{"formula": "monoclinic Ba2P3Pd", "sg": "P2_1/c", "case": "r²SCAN geometry, a < b < c setting", "xc": "LAK + Boltzmann transport with a constant relaxation time", "remark": "the same calculation in r2SCAN missed its lab check on Hall coefficients for a constant mean free path; without dispersion, so weakly bound layers or chains may lie too far apart; a component's sign depends on the scattering that is assumed; so anisotropic that a polycrystal's value can lie far from the mean", "ordinary weak-field Hall coefficient at 295 K (negative if electron-like) (averaged over directions) [×10⁻¹⁰ m³/C]": 10.8}
{"formula": "wurtzite AlN with Ca on 8.33% of the cation sites and Zr on 8.33% of the cation sites", "case": "(0001) film at -3% biaxial strain, one quasi-random Al40Ca4Zr4N48 cell, single domain", "xc": "r2SCAN+rVV10", "remark": "not checked against measurements", "elastic constant C11 [GPa]": 363, "elastic constant C12 [GPa]": 169, "elastic constant C13 [GPa]": 124, "elastic constant C33 [GPa]": 361, "elastic constant C44 [GPa]": 81}
{"formula": "interstitial hydrogen in amorphous gallium zinc oxide (Ga:Zn = 1:1)", "case": "162-atom model no. 5, E_F = E_CBM, chemical potential from ½H2", "xc": "HISS", "remark": "a learned potential made the glass; not checked against measurements", "formation energy at the most stable site (charge +1) [eV]": 0.02, "formation energy at the most stable site (charge -1, counting only the hydride at -1) [eV]": -0.25, "formation energy at the most stable site (charge -1, as a hydroxyl beside two trapped electrons) [eV]": -0.48}
{"formula": "orthorhombic NiSi", "sg": "Pnma", "case": "unsupported 1.17-nm-thick nanosheet with (010) faces, made, 7 monolayers, 300 K, transport along [100]", "xc": "PBEsol on rescaled r2SCAN geometries", "remark": "not checked against measurements", "ballistic conductance per width (Fermi level shifted by -0.2 eV) [G₀/nm]": 9.43, "ballistic conductance per width (Fermi level shifted by -0.1 eV) [G₀/nm]": 9.31, "ballistic conductance per width (Fermi level shifted by +0.1 eV) [G₀/nm]": 9.41, "ballistic conductance per width (Fermi level shifted by +0.2 eV) [G₀/nm]": 9.13}
{"formula": "a single W adatom on TiN(111), with a full layer of O in the places of the next N", "xc": "r2SCAN+rVV10", "remark": "this method missed its lab check on barriers; an idealized termination", "hopping diffusion barrier in the easiest direction [eV]": 1.340}
{"formula": "reaction in which aqueous peracetic acid oxidizes the silicon–hydrogen bond of the SiH(GeH3)F-H cluster model for SiGe", "case": "microsolvated by 3 additional H2O, c(etchant) = 1 mol/L, oxidation in multiple steps", "xc": "r2SCAN-D4/SMD//B3LYP-D4", "remark": "this method missed its lab check; the change with temperature is unreliable", "log10 of the Eyring rate per bond in s⁻¹ (80 °C, 1 mol/L of etchant)": 5.1}
{"formula": "anatase TiO2 with 4 Al for Ti and 2 O vacancies in 8 formula units", "case": "lowest arrangement found, stress-free, space group P1, the ideal anatase cell's axes a ≤ b, single domain at 0 K and fixed strain", "xc": "LDA", "remark": "the same calculation in r2SCAN+rVV10 missed its lab check; the anatase cell is probably only metastable; the anatase cell is partly reconstructed", "lowest principal static permittivity": 10.6, "middle principal static permittivity": 15.2, "highest principal static permittivity": 18.3}
{"formula": "gaseous AlCl(NHMe)", "case": "name: chloro(methylamido)aluminium", "xc": "PBE0-D3(BJ)//ωB97X-D3(BJ)", "remark": "not checked against measurements", "vertical ionization energy [eV]": 8.25, "adiabatic ionization energy [eV]": 7.28, "vertical electron affinity [eV]": 1.15, "adiabatic electron affinity [eV]": 1.62, "anion vertical detachment energy [eV]": 2.08}
{"formula": "2,2,6,6-tetramethyl-3,5-heptanedione (enol) adsorbed on amorphous Al2O3 with 7.2 OH per nm²", "case": "non-dissociative adsorption, θ = 0.45 nm⁻²", "xc": "ωB97M-V//r2SCAN+rVV10", "remark": "not checked against measurements; one small patch, and a learned potential made the glass; the surface is metastable, as it has a lower form", "adsorption energy (negative if bound) [eV]": -1.60}
{"formula": "inward migration of atomic nitrogen at the (111) surface of rhodium", "case": "N overlayer of areal density 5.3 nm⁻² (3 atoms per cell), most weakly held atom penetrating from its optimal site no more than 2.15 Å beneath the surface to its optimal site 2.15 to 4.3 Å beneath it, remainder left adsorbed", "xc": "RPBE on rescaled rev-vdW-DF2 geometries", "remark": "not checked against measurements", "overall barrier (without zero-point energy) [eV]": 1.90}
{"formula": "InGaZnO4 (amorphous, quench rate = 270 K/ps)", "case": "O atom (bonded to 1 In, 1 Ga and 2 Zn at 1.85 to 2.45 Å), pristine structure from quench run 3", "xc": "r²SCAN", "remark": "such values missed their lab check; a learned potential made the glass", "quadrupole coupling C_Q of ¹⁷O [MHz]": 2.47, "field-gradient asymmetry η": 0.41}
{"formula": "antiparallel bilayer of HfSe2 on ZrSe2 in AbC CbA stacking", "case": "stacking written from the bottom layer up, anion sites capitalized, lattice mismatch fully accommodated by strain", "xc": "optB86b-vdW", "remark": "not checked against measurements", "electrostatic potential step (vacuum above minus below) [mV]": 51.2}